DFT results

Task: estimate the r2SCAN meta-GGA result for Zr2Cu (Fddd).
Answer: crystallographic density Dx 7.14 g/cc, formation energy with respect to competing phases 18 meV/atom, atomisation energy per atom 5.20 eV per atom and total DOS at the Fermi energy 1.15 per eV per atom

Q: What does r2SCAN meta-GGA give for Sr2Li2BN3 (P-6m2)?
A: The crystallographic density Dx is 3.01 g/cc, the formation energy with respect to competing phases is 141 meV/atom and the atomisation energy per atom is 4.25 eV per atom.

Task: estimate the r2SCAN meta-GGA result for K2PbNi2C4N4 (Fmm2).
Answer: crystallographic density Dx 3.67 g/cc, formation energy with respect to competing phases 107 meV/atom and atomisation energy per atom 5.01 eV per atom

Task: estimate the r2SCAN+rVV10 result for ReK2F6 (P-3m1).
Answer: crystallographic density Dx 4.84 g/cc, formation energy with respect to competing phases -71 meV/atom and atomisation energy per atom 4.49 eV per atom

Q: What does r2SCAN meta-GGA give for Pd5Rh4V2Mg (P4/mmm)?
A: The crystallographic density Dx is 10.46 g/cc, the atomisation energy per atom is 4.83 eV per atom and the total DOS at the Fermi energy is 0.852 per eV per atom.

Task: estimate the r2SCAN meta-GGA result for V2TaB4P (P-6m2).
Answer: crystallographic density Dx 7.75 g/cc, formation energy with respect to competing phases 21 meV/atom, atomisation energy per atom 6.50 eV per atom and total DOS at the Fermi energy 0.34 per eV per atom

Q: What does optB86b-vdW give for Pb2O3 (R3c)?
A: The crystallographic density Dx is 9.84 g/cc and the formation energy with respect to competing phases is 34 meV/atom.
Experiment gives Pb2O3 (monoclinic, P21/c) a density of 10.05 g/cm³.

Task: estimate the r2SCAN meta-GGA result for Pt4Co3Nb (P4/mmm).
Answer: crystallographic density Dx 15.52 g/cc, formation energy with respect to competing phases 72 meV/atom, atomisation energy per atom 5.77 eV per atom and total DOS at the Fermi energy 0.43 per eV per atom

Task: estimate the DFT (PBE) result for In5CuZr2 (I4/mmm).
Answer: crystallographic density Dx 8.03 g/cc, formation energy with respect to competing phases 31 meV/atom, atomisation energy per atom 3.63 eV per atom and total DOS at the Fermi energy 0.31 per eV per atom

Q: What does r2SCAN meta-GGA give for CdBaSi (P-6m2)?
A: The crystallographic density Dx is 5.13 g/cc, the formation energy with respect to competing phases is 19 meV/atom, the atomisation energy per atom is 3.01 eV per atom and the total DOS at the Fermi energy is 0.27 per eV per atom.

Task: estimate the r2SCAN+rVV10 result for NaLuSe2 (R-3m).
Answer: crystallographic density Dx 6.13 g/cc, formation energy with respect to competing phases -154 meV/atom and atomisation energy per atom 4.71 eV per atom

Q: What does DFT (PBE) give for InY2 (P6_3/mmc)?
A: The crystallographic density Dx is 5.68 g/cc, the formation energy with respect to competing phases is -3 meV/atom, the atomisation energy per atom is 3.96 eV per atom and the total DOS at the Fermi energy is 1.32 per eV per atom.